Simulation summary

## La2NbAg [P-1]
r²SCAN results
remark: the magnetic order is undecided
magnetic moment per atom: 0.29 μB/atom

## trigonal Rh2Al2Bi [P3m1]
r2SCAN+rVV10 results
formation energy per atom: -0.89 eV atom⁻¹

## PbTiO3 [Pcca]
r²SCAN results
formation energy per atom: -2.48 eV atom⁻¹
experiment: PbTiO3 (distorted CaTiO3 type, P4mm): formation enthalpy -286.5 kcal/mol (298 K)

## SbSI [Pnma]
diffusion Monte Carlo on cohesion (with LDA's fixed nodes, against r2SCAN) results
ΔE_coh (DMC − DFT): 0.06 eV atom⁻¹

## cubic Rh2BeSi [Fm-3m]
r²SCAN results
formation energy per atom: -0.85 eV atom⁻¹

## tetragonal HgIn2SnAs4 [I-42m]
r2SCAN+rVV10 results
atomic volume: 28.1 A^3/atom

## orthorhombic Sc(AsF6)F2 [P2_12_12_1]
r²SCAN results
formation energy per atom: -3.03 eV atom⁻¹

## cubic Ba2SrSeO6 [Fm-3m]
r²SCAN results
mass per unit volume: 6.07 g/cc
formation energy with respect to competing phases: -46 meV per atom
cohesive energy E_c: 4.86 eV atom⁻¹

## Cu2HfO4 [P-1]
r²SCAN results
largest atomic magnetic moment: 0.60 μ_B
energy advantage of parallel spin alignment over the best alternative arrangement: -36 meV per magnetic atom

## monoclinic YAuF6 [C2/c]
r²SCAN results
calculated band gap: 2.58 eV

## orthorhombic BeSiN2
diffusion Monte Carlo on cohesion (with LDA's fixed nodes, against r2SCAN) results
ΔE_coh (DMC − DFT): -0.04 eV atom⁻¹

## Cu4MgO5 [C2/c]
r2SCANh results
largest atomic magnetic moment: 0.68 μ_B
magnetization: 0.00 T
energy advantage of parallel spin alignment over the best alternative arrangement: -49 meV per magnetic atom

## hexagonal Mn2Sn2O5 [P6_3/mmc]
r2SCAN+U+rVV10 results
largest atomic magnetic moment: 4.06 μ_B
magnetization: 0.00 T
abs((N_↑ − N_↓)/(N_↑ + N_↓)) at E_F: 0.00 %
energy advantage of parallel spin alignment over the best alternative arrangement: -44 meV per magnetic atom

## (010)-oriented orthorhombic AgSbTe surface [Pnma]
r2SCAN+rVV10 results
remark: perhaps lowered by a distortion
surface energy per unit area: 0.42 J/m²

## orthorhombic Co2Ni2PdAs [Cmcm], double counting: fixed, bands: r2scan, kelvin: 600
r2SCAN+DMFT at 600 K with a fixed double counting, paramagnetic results
charge gap of the paramagnetic DMFT solution: 0.0 eV
maximum persistent local moment μ_loc (one Cartesian component, paramagnetic DMFT): 0.74 μ_B
largest instantaneous local magnetic moment along one axis from DMFT: 1.59 μ_B

## BaVO3 [P63/mmc]
r²SCAN results
mass per unit volume: 6.05 g/cc
formation energy with respect to competing phases: 56 meV per atom
cohesive energy E_c: 6.02 eV atom⁻¹
D(E_F): 0.24 per eV per atom

## YFeC [P42/mmc], (103) surface
r²SCAN results
WF: 3.29 eV

## (001)-oriented tetragonal SrLa5Ni2N6 surface [P4/mmm]
r²SCAN results
surface energy per unit area: 0.70 J/m²

## hexagonal YIn2N3 [P6_3/mcm]
r²SCAN results
mass per unit volume: 5.95 g/cc
formation energy with respect to competing phases: 267 meV per atom
cohesive energy E_c: 4.33 eV atom⁻¹

## tetragonal Nb2MoSi2 [P4/mbm]
r²SCAN results
magnetic moment per atom: 0.00 μB/atom

## tetragonal Co2Pd3ZnAl3 [I4mm]
r²SCAN results
shear modulus μ: 61 GPa
Young's modulus E: 162 GPa

## trigonal LaSn3Si3 [P3]
r²SCAN results
calculated band gap: 0.00 eV

## orthorhombic LaV2Ag [Cmmm]
r²SCAN results
largest atomic magnetic moment: 2.16 μ_B
magnetization: 0.00 T
abs((N_↑ − N_↓)/(N_↑ + N_↓)) at E_F: 0.00 %

## monoclinic AgZnAlO3 [Cm]
r²SCAN results
mass per unit volume: 6.00 g/cc
formation energy with respect to competing phases: 63 meV per atom
cohesive energy E_c: 4.68 eV atom⁻¹